Calculated properties

At the r2SCAN shifted to the HSE06 gap level, La2Bi4O9 (space group P-3c1) shows a refractive index at 589 nm (across c) of 2.43 and a refractive index at 589 nm (along c) of 2.38.
At the r2SCAN shifted to the HSE06 gap + SOC level, tetragonal CsNaPo (space group P4/nmm) shows a calculated onset above band gap of 0.21 eV, an onset of direct absorption at 10 per μm of 2.79 eV, a direct absorption at 589 nm of 4.3 per μm and an efficiency of an ideal solar cell 0.5 μm thick by direct absorption of 25.2 %.
At the r2SCAN meta-GGA level, tetragonal Ti2Ru (space group I4/mmm) shows a bulk modulus of 175 GPa.
According to r2SCAN meta-GGA, trigonal SrPdUO6 (space group P-31c) has an electron mass (in the ab plane) of 6.1 m_e and an electron mass (along c) of 16 m_e.
At the r2SCAN meta-GGA level, monoclinic ScCrFe (space group C2/m) shows a resistivity times mean free path along worst axis of 22.1 ×10⁻¹⁶ Ω m² and a spin polarisation of current of 27 %.
At the r2SCAN meta-GGA level, monoclinic RhIrB (space group P2_1/m) shows an electrons per atom (filled shells, Rh 4d) of 8.1, a band centre from the Fermi level (filled shells, Rh 4d) of -3.10 eV, an electrons per atom (filled shells, Ir 5d) of 7.8, a band centre from the Fermi level (filled shells, Ir 5d) of -3.72 eV, an electrons per atom (filled shells, B 2p) of 2.4 and a band centre from the Fermi level (filled shells, B 2p) of -5.09 eV.
At the r2SCAN+rVV10 level, LaAgSnSe3 (space group Pnma) shows a field gradient Vzz (Ag) of 3.36 ×10²¹ V/m², a field gradient's asymmetry (Ag) of 0.93, a field gradient Vzz (La) of 3.94 ×10²¹ V/m², a field gradient's asymmetry (La) of 0.44, a quadrupole coupling size (La) of 19.6 MHz and a highest NQR line (La) of 4.12 MHz.
At the r2SCAN+rVV10 level, monoclinic C10H13N3O7 (space group P2_1) shows an electron mass (along a) of 7.5 m_e and an electron mass (along b) of 16 m_e.
At the r2SCAN+rVV10 level, Bi2Se2Cl7 (space group P4/n) shows an energy of formation of -0.96 eV per atom.
At the r2SCAN meta-GGA level, tetragonal LaNi2P2 (space group P4/nmm) shows a states at the Fermi level of 0.40 per eV per atom.
At the r2SCAN meta-GGA level, trigonal BaAu8Bi3 (space group P3m1) shows a states at the Fermi level of 0.23 per eV per atom.
At the r2SCAN shifted to the HSE06 gap level, orthorhombic CsTaMoO6 (space group Imma) shows a refractive index at long wavelengths of 2.27, an electronic permittivity of 5.14, a refractive index at 589 nm of 2.40, a birefringence at long wavelengths of 0.039, a birefringence at 589 nm of 0.060 and a Abbe number of 12.